Formula & Space group & Case & Method & Remark & Result \\
\hline
reaction cyclo[CH(Si)CHCHCHCH]* → (Cp)* + Si* on Si/Ti-terminated C54-TiSi2(131) (axes a < b < c) & - & - & rev-vdW-DF2 & this method missed its lab check; the saddle is mainly another motion than the bond's breaking & forward barrier E_a,fwd, referenced to the adsorbed reactant 0.10 eV \\
wet-etch step in which aqueous OH⁻ breaks the Si-Ge bond of the SiGe cluster model SiH2(OH)-Ge(GeH3)3 & - & extra explicit waters: 3, etchant: 1 M, mechanism: direct (no adduct), path: alternative to the lowest found & ωB97M-V/SMD//B3LYP-D4 & this method missed its lab check; ωB97M-V's barriers for Ge and SiGe are far above those from measured etch rates & ΔG‡ at 25 °C (maximum rise in G from the reactants or any prior minimum) 62.4 kJ/mol \\
hydrogenated amorphous silicon carbide (SiC:H) with 42% H (modelled as Si40C44H60) & - & reaction Si-H + HF → Si-F + H2 of one molecule with one Si-H bond, at one 1.51 Å bond picked as typical, with the attacked Si bonded to 1 H and 3 C, and the leaving H to 1 Si & r²SCAN+rVV10 & not checked against measurements; the glass is a bond-switching model & energy of the pre-reaction complex relative to the gas-phase molecule and the bare glass -0.37 eV \\
α-quartz GeO2 & P3121, trigonal & Na-on-Ge substitution (Na_{Ge}) & r2SCAN & this charge state isn't settled & nearest-neighbour Na–O distance, charge state +3 2.18 angstrom; Na displacement from the ideal lattice site, charge state +3 2.29 angstrom; nearest-neighbour Na–O distance, charge state +2 2.16 angstrom; Na displacement from the ideal lattice site, charge state +2 2.05 angstrom; nearest-neighbour Na–O distance, charge state -1 2.34 angstrom; Na displacement from the ideal lattice site, charge state -1 1.25 angstrom \\
gaseous H3PO4⁺ & - & doublet, cation of: phosphoric acid & ωB97X-D3(BJ) & - & ZPE 1.299 eV; harmonic wavenumber of the lowest-frequency vibration 187 cm⁻¹; highest normal-mode frequency (harmonic) 3788 cm⁻¹ \\
amorphous 2:2:1 indium-gallium-zinc oxide & - & In atom (neighbours O at 2.11, 2.16, 2.16, 2.17, 2.28 and 2.39 Å; nearest metal Ga at 3.06 Å; 2.95 Å from the defect) at interstitial H (charge 0; as H on metal; nearest metals Zn at 1.7 Å, Ga at 1.9 Å, In at 2.9 Å, Ga at 3.1 Å and In at 3.1 Å) & HSE06 on r²SCAN geometries & a learned potential made the glass; the structure isn't a minimum in HSE06; this method's Ga and In couplings were 30 to 70% too small in two measured radicals; the isotropic part lacks core polarization; this form is never the stable one in HSE06 & ¹¹⁵In Fermi contact hyperfine coupling -39.5 MHz; smallest-magnitude eigenvalue of the In-115 hyperfine matrix -38.7 MHz; ¹¹⁵In hyperfine interaction along the principal axis of second-strongest coupling -39.0 MHz; principal value of A(¹¹⁵In) with the largest magnitude -40.8 MHz \\
surface reaction NH3(ads) + O(ads) → NH2(ads) + OH(ads) on γ-TiAl(110), Al-terminated & - & - & harmonic transition-state theory on r²SCAN+rVV10//rev-vdW-DF2 & the same calculation in rev-vdW-DF2 missed its lab check on barriers; the surface itself rearranges; a lower minimum lies just before the saddle; the slab's lower magnetic state isn't used & 200 °C forward rate constant per site at unit coverages, log10(k/s⁻¹) -1.7; 300 °C forward rate constant per site at unit coverages, log10(k/s⁻¹) 0.7; 400 °C forward rate constant per site at unit coverages, log10(k/s⁻¹) 2.3 \\
a-SiN:H with 20 at.% H (Si44N62H26 model) & - & one H2 molecule & r²SCAN on r²SCAN+rVV10 geometries & not checked against measurements; the glass is a bond-switching model & median activation energy of permeability for 5 model cells (peak of the lowest-barrier path across the glass, gas-phase reference) 1.02 eV; overall diffusion barrier along the optimal minimum-energy path (MEP) through the glass, referenced to the lowest-energy site (5-cell median) 0.90 eV \\
rutile SnO2 & - & B-on-Sn substitution (B_{Sn}) & r2SCAN & - & nearest-neighbour B–O distance, charge state +3 1.42 angstrom; B displacement from the ideal lattice site, charge state +3 0.92 angstrom; nearest-neighbour B–O distance, charge state +2 1.47 angstrom; B displacement from the ideal lattice site, charge state +2 0.80 angstrom; nearest-neighbour B–O distance, charge state 0 1.40 angstrom; B displacement from the ideal lattice site, charge state 0 1.15 angstrom \\
N on O's site in amorphous In-Ga-Zn oxide (In:Ga:Zn = 2:1:3) & - & at an O site originally bonded to In at 2.10 Å, In at 2.10 Å, Zn at 2.17 Å, In at 2.26 Å & DD-PBE0 & a learned potential made the glass; not checked against measurements, and a related check on crystals missed; one site in one model & energy of reaction of ½N2 with the oxygen vacancy of charge 0 to give a filled site of charge -1 (Fermi level at the bottom of the conduction band, negative if energetically favourable) 0.31 eV; energy of reaction of ½N2 with the oxygen vacancy of charge +2 to give a filled site of charge -1 (Fermi level at the bottom of the conduction band, negative if energetically favourable) 0.51 eV \\
Gd-doped m-Hf0.5Zr0.5O2 (P21/c), 12.5 cat% Gd, with 3.12% compensating O vacancies & - & film constrained in plane to the (001) net of the polar phase, biaxially strained by -2%, own lowest-energy orientation, alloy modeled by one Hf14Zr14Gd4O62 SQS & r2SCAN & not checked against measurements & tr(ε^S)/3 (static, relative) 18.0; strain-clamped static relative permittivity normal to the film, longest cell axis out of plane and unique twofold axis in plane 16.0; tr(ε_∞)/3 4.61; lowest principal clamped static permittivity ε^S 15.7; second-largest principal static permittivity at constant strain 18.7; largest principal static ε_r at constant strain 19.6 \\
Ru2 adsorbed on NH2-terminated α-cristobalite SiO2(101) with 4.9 groups per nm² & - & before reaction with the surface & r²SCAN+rVV10 & this method missed its lab check; the surface is metastable, as it has a lower form & energy of the heaped or upright form less the flat-lying form 0.28 eV \\